DFT results

Q: What does DD-PBE0 on HSE06 geometries give for Hf incorporated on the Al sublattice in wurtzite aluminium nitride [P63mc, No. 186] (charge 0, spin 1/2, about Cs symmetry, nucleus: Al with 4 N at 1.87 to 1.90 Å, 5.33 Å from the atom with the most spin, mean of 2 alike) (remark: the isotropic part lacks core polarization)?
A: The isotropic ²⁷Al hyperfine coupling a is 24.5 MHz and the axial ²⁷Al hyperfine coupling b (A∥ = a + 2b) is 1.20 MHz.